Calculated properties

According to HSE, Rb3Na2H5 (Immm) has a computed band gap Eg of 3.6 eV. According to HSE, rhombohedral ZrI₂ (R3m) has a computed minimum direct band gap of 1.65 eV. In experiments on ZrI2 (α (β-MoTe2 type), P21/m), the band gap is 0.1 eV (approximate, electrical). According to the free ion's multiplets, beta-Yb₂Si₂O₇ has a μ_eff (free f ion, 300 K) of 4.5 μ_B. At the r²SCAN level, Sr2SbI (R-3m) shows a density of 4.37 g cm⁻³ and a cohesive energy (E_coh) of 3.43 eV atom⁻¹.